Calculated properties

Q: What does r²SCAN give for a nanosheet of monoclinic ZrVSe2Te2 in Pm, monoclinic (1L nanosheet)?
A: The density of electronic states g(E) within roughly 0.2 eV on either side of the Fermi level is 0.353 states/eV per atom, the spin polarization P close to the Fermi level is 51.48 % and the largest on-site spin moment is 1.674 μB.

Q: What does PBEsol give for a tetragonal In3P2As(100) slab in I4/mmm, tetragonal (slab thickness = 5.9 Å)?
A: The density of electronic states g(E) within roughly 0.2 eV on either side of the Fermi level is 0.750 states/eV per atom.

Task: estimate the r²SCAN result for the (010) surface of TaAl in Cmmm (19.0 Å film).
Answer: density of electronic states g(E) within roughly 0.2 eV on either side of the Fermi level 0.497 states/eV per atom

Q: What does PBEsol give for the (110) surface of orthorhombic PdSn4 intermetallic in Ccce, orthorhombic (slab thickness = 11.2 Å)?
A: The density of electronic states g(E) within roughly 0.2 eV on either side of the Fermi level is 0.411 states/eV per atom.

Task: estimate the PBEsol result for a B2 HfCo(110) slab in Pm-3m, cubic (slab thickness = 13.2 Å) (remark: not the ground state; doubtful).
Answer: density of electronic states g(E) within roughly 0.2 eV on either side of the Fermi level 0.800 states/eV per atom, spin polarization P close to the Fermi level 4.63 % and largest on-site spin moment 0.653 μB

Task: estimate the PBEsol result for the (010) surface of monoclinic PtAu3 intermetallic in C2/m, monoclinic (slab thickness = 4.3 Å).
Answer: density of electronic states g(E) within roughly 0.2 eV on either side of the Fermi level 0.551 states/eV per atom

Q: What does PW91 give for tetragonal NbRu2Al intermetallic in P4/mmm, tetragonal?
A: The density of electronic states g(E) within roughly 0.2 eV on either side of the Fermi level is 0.327 states/eV per atom.

Task: estimate the LDA result for tetragonal Fe4Co intermetallic in I4/m, tetragonal.
Answer: density of electronic states g(E) within roughly 0.2 eV on either side of the Fermi level 0.554 states/eV per atom, spin polarization P close to the Fermi level 0.28 % and largest on-site spin moment 2.530 μB

Task: estimate the PBEsol result for a monoclinic Ti2BC(100) slab in P21/m, monoclinic (slab thickness = 8.7 Å).
Answer: density of electronic states g(E) within roughly 0.2 eV on either side of the Fermi level 0.352 states/eV per atom

Q: What does LDA (VWN) give for Ti2NbN3 in I4/mmm?
A: The density of electronic states g(E) within roughly 0.2 eV on either side of the Fermi level is 0.421 states/eV per atom.

Q: What does WC give for a B27 titanium monosilicide(100) slab (slab thickness = 13.1 Å)?
A: The density of electronic states g(E) within roughly 0.2 eV on either side of the Fermi level is 0.552 states/eV per atom.

Q: What does PBEsol give for the (010) surface of monoclinic Cu2PdSn intermetallic in P21/m, monoclinic (slab thickness = 6.6 Å)?
A: The density of electronic states g(E) within roughly 0.2 eV on either side of the Fermi level is 0.465 states/eV per atom.

Task: estimate the LDA result for a trigonal Si2CGe(11-20) slab in P3m1, trigonal (slab thickness = 5.2 Å) (remark: doubtful).
Answer: density of electronic states g(E) within roughly 0.2 eV on either side of the Fermi level 0.145 states/eV per atom

Task: estimate the r²SCAN+SOC result for the (100) surface of W3Ge2Si4 in C2/m (17.9 Å film).
Answer: density of electronic states g(E) within roughly 0.2 eV on either side of the Fermi level 0.243 states/eV per atom

Task: estimate the r²SCAN result for orthorhombic TaNi3 intermetallic in Pmmn, orthorhombic.
Answer: density of electronic states g(E) within roughly 0.2 eV on either side of the Fermi level 0.590 states/eV per atom

Q: What does PW91 give for monoclinic Ni2GeSi in P21, monoclinic?
A: The density of electronic states g(E) within roughly 0.2 eV on either side of the Fermi level is 0.395 states/eV per atom.